Calculated properties

GFN1-xTB (tight binding) predicts that ordered W0.25Mo0.75S0.75Se1.25 in P3m1 (-3.6% biaxial strain parallel to (0001)) (remark: doubtful: it relaxed to a cell whose proportions differ from the given one's by over 8%) has a mean electron mass of 1.04 m_e.